Computed values

We ran r2SCAN+rVV10 on K4HfS4 (space group P-1) and found that its hole mass (at 24° from [10−1]) is 5.6 m_e, its hole mass (at 10° from [111]) is 9.6 m_e and its hole mass (at 23° from [1−11]) is 23 m_e.